First-principles data

- the reaction Co(EtCp)2(g) + 4 SiH3Cl(g) → CoSi2(s) + 2 cyclo[C(CHCH3)CHCHCHCH](g) + 2 SiCl2(g) + 7 H2(g): ωB97M(2) with measured sublimation enthalpies and rev-vdW-DF2's formation energy of the solid (remark: the same calculation in ωB97M-V missed its lab check) reaction enthalpy at 298 K 4.48 eV
- reaction 2 AlH3(N(CH3)3)(g) + MoI4(g) → Mo(s) + 2 AlHI2(g) + 2 N(CH3)3(g) + 2 H2(g): CCSD(T) with measured sublimation enthalpies reaction enthalpy at 298 K -2.74 eV
- reaction TiCpCl3(g) + 7/2 SiH4(g) → TiSi2(s) + 3/2 SiCl2(g) + 5/2 C2H4(g) + 9/2 H2(g): CCSD(T) with measured sublimation enthalpies and rev-vdW-DF2's formation energy of the solid reaction enthalpy at 298 K 2.21 eV
- the reaction Rh(acac)(cod)(g) + 67/2 H2O2(g) → Rh(s) + 13 CO2(g) + 43 H2O(g), acac: acetylacetonate, cod: 1,5-cyclooctadiene: ωB97M(2) with measured sublimation enthalpies (remark: the same calculation in ωB97M-V missed its lab check) reaction enthalpy at 298 K -110.80 eV
- reaction 9 Cu(dmap)2(g) + 22 Al(CH3)3(g) → Cu9Al4(s) + 18 Al(dmap)(CH3)2(g) + 30 CH3(g), dmap: 1-dimethylamino-2-propoxide: ωB97M-V with measured sublimation enthalpies and rev-vdW-DF2's formation energy of the solid (remark: this method missed its lab check) reaction enthalpy at 298 K 6.44 eV
- reaction 3 MoH2Cp2(g) + 2 Si2Cl6(g) → Mo3Si(s) + 3 SiCl4(g) + 6 CpH(g): CCSD(T) with measured sublimation enthalpies and rev-vdW-DF2's formation energy of the solid reaction enthalpy at 298 K -1.89 eV
- reaction 7/4 TiI4(g) + 1/2 Si2Cl6(g) + 7/2 H2(g) → TiSi(s) + 3/4 TiCl4(g) + 7 HI(g): ωB97M-V with measured sublimation enthalpies and rev-vdW-DF2's formation energy of the solid (remark: this method missed its lab check) reaction enthalpy at 298 K 3.21 eV
- the reaction Ta(N(CH3)2)5(g) + 4 [Al(CH3)2Cl]2(g) + 2 H2(g) → Al3Ta(s) + Al(CH3)3(g) + 4 Al(CH3)Cl2(g) + 5 CH3NCH2(g) + 9 CH4(g): ωB97M(2) with measured sublimation enthalpies and rev-vdW-DF2's formation energy of the solid (remark: the same calculation in ωB97M-V missed its lab check) reaction enthalpy at 298 K 6.24 eV
- the reaction NbCp(CO)4(g) + 2 SiH3N(CH3)2(g) → NbSi2(s) + 2 CH3NCH2(g) + 5/3 CH3CCH(g) + 4 CO(g) + 19/6 H2(g): CCSD(T) with measured sublimation enthalpies and rev-vdW-DF2's formation energy of the solid reaction enthalpy at 298 K 4.74 eV
- the reaction RhH(PF3)4(g) + 2 SiH3Cl(g) → RhSi(s) + 4 PF3(g) + SiCl2(g) + 7/2 H2(g): ωB97M(2) with measured sublimation enthalpies and rev-vdW-DF2's formation energy of the solid (remark: the same calculation in ωB97M-V missed its lab check) reaction enthalpy at 298 K 1.79 eV
- the reaction Ir(C2H4)2Cp(g) + 25/4 O2(g) → Ir(s) + 2 C2H4(g) + 5 CO2(g) + 5/2 H2O(g): ωB97M(2) with measured sublimation enthalpies (remark: the same calculation in ωB97M-V missed its lab check) reaction enthalpy at 298 K -26.70 eV
- reaction Co(iPr-amd)2(g) + 9 H2(g) → Co(s) + 4 HCN(g) + 12 CH4(g), iPr-amd: N,N'-diisopropylacetamidinate: ωB97M-V with measured sublimation enthalpies (remark: this method missed its lab check) reaction enthalpy at 298 K -2.57 eV